Simulation summary

K5CuO2(O2) [P212121], (210) surface plane
functional: r2SCAN+U
remark: perhaps lowered by a distortion
E_surf: 0.3 J m-2

LiNi2Be (100) [Fm-3m], NSP calculation
functional: PBEsol
E_surf: 2.0 J m-2

PbNb2O6 (100) [C2/c]
functional: r2SCAN
E_surf: 0.5 J m-2

Mg3Nb6O11 (10-10) [P-3m1]
functional: r2SCAN+rVV10
E_surf: 2.0 J m-2

HfWRe2N6 [Amm2], (102) surface
functional: r2SCAN
E_surf: 2.6 J m-2

Na4AgAlTe4 (210) [Pbca]
functional: r2SCAN+rVV10
E_surf: 0.3 J m-2

Sc4SbI5 (100) [C2/m]
functional: PBEsol
E_surf: 0.1 J m-2

La3Sc2Al3O12 [Ia-3d], (110) surface
functional: r2SCAN
E_surf: 2.1 J m-2

ordered Mg0.75Zn0.25O (310) [Pm-3m]
functional: r2SCAN+rVV10
E_surf: 1.7 J m-2

Rh3Sn2Bi [P6/mmm], (30-31) surface
functional: r2SCAN
remark: perhaps lowered by a distortion
E_surf: 1.2 J m-2

La2MgO4 (100) [Cmce]
functional: r2SCAN
E_surf: 1.1 J m-2

Cs2TiMo3O12 [P1], (100) surface
functional: r2SCAN
E_surf: 0.1 J m-2